Calculated properties

With r2SCAN+SOC, we obtain for SrAgLiSi₂ (I4̄m2) a DOS near EF (about ±0.2 eV) of 0.329 states/eV per atom.
With SCAN, we obtain for SrMgAl4 (P6/mmm) (-2% uniaxial strain along [11-20]) a DOS near EF (about ±0.2 eV) of 0.419 states/eV per atom.
Calculations on VAu₃Cu₂ (P4/mmm) with HSE06 hybrid DFT (remark: not the ground state; doubtful) yield a DOS near EF (about ±0.2 eV) of 0.445 states/eV per atom.
Calculations on NbAl₂ (Cmmm) with DFT (PBEsol) yield a DOS near EF (about ±0.2 eV) of 0.429 states/eV per atom.
With DFT-LDA, we obtain for NbSi₃CGe₃ (Pmm2) a DOS near EF (about ±0.2 eV) of 0.478 states/eV per atom.
Calculations on FeIrCu₂ (P4mm) with r2SCAN meta-GGA (remark: not the ground state) yield a DOS near EF (about ±0.2 eV) of 0.806 states/eV per atom, a Fermi velocity averaged over the Fermi surface of 3.811 10⁵ m/s, a spin polarisation in the vicinity of the Fermi level of -5.37 % and a maximum local spin moment of 3.054 μB.
With optB88-vdW, we obtain for TaMoCuPt (Pmmm) (lattice fixed to that of TaMoIrPt) a DOS near EF (about ±0.2 eV) of 0.882 states/eV per atom and a Fermi velocity averaged over the Fermi surface of 3.903 10⁵ m/s.
With AM05, we obtain for MoNi₂ (C2/c) a DOS near EF (about ±0.2 eV) of 0.818 states/eV per atom.
With r2SCAN meta-GGA, we obtain for ZrAu₆Al (P4/mmm) a DOS near EF (about ±0.2 eV) of 0.553 states/eV per atom.
With r2SCAN+D3(BJ), we obtain for Hf3S2SeTe3 (R3) (-3% biaxial strain in the (0001) plane) a DOS near EF (about ±0.2 eV) of 0.224 states/eV per atom, an E_strain of 18.11 meV per atom and a mean in-plane normal stress in the tension-positive convention of -3.760 GPa.
With HSE12, we obtain for Sc₃ZrO (Pm3̄m) a DOS near EF (about ±0.2 eV) of 0.859 states/eV per atom.
With r2SCAN meta-GGA, we obtain for In₂Al₂N₃As (Pm) (under biaxial strain of -2% in the (001) plane) a DOS near EF (about ±0.2 eV) of 0.111 states/eV per atom, an E_strain of 9.062 meV per atom and a mean in-plane normal stress in the tension-positive convention of -4.830 GPa.
Calculations on SrScZn₂Ga₂ (P3̄m1) with DFT (PBEsol) yield a DOS near EF (about ±0.2 eV) of 0.423 states/eV per atom, a modulus of rigidity (Hill average) of 45.27 GPa, a VRH-averaged elastic modulus E of 109.1 GPa, an elastic stiffness coefficient c11 of 156.8 GPa, an elastic stiffness coefficient c12 of 35.16 GPa and an elastic stiffness coefficient c13 of 25.95 GPa.
With DFT-LDA, we obtain for Ag₂Sb (Fm3̄m) (lattice fixed to that of Rh₂Sb) a DOS near EF (about ±0.2 eV) of 0.287 states/eV per atom and a Fermi velocity averaged over the Fermi surface of 11.67 10⁵ m/s.
Calculations on PtCuSb2 (P-3m1) (on the lattice of NiCuSb2) with WC yield a DOS near EF (about ±0.2 eV) of 0.335 states/eV per atom.
Calculations on rhenium diboride (ReB₂) (R3̄m) ((101̄0) in-plane biaxial strain of +1.6%, no out-of-plane cell relaxation) with BEEF-vdW yield a DOS near EF (about ±0.2 eV) of 0.319 states/eV per atom, an E_strain of 10.99 meV per atom and a mean in-plane normal stress in the tension-positive convention of 11.91 GPa.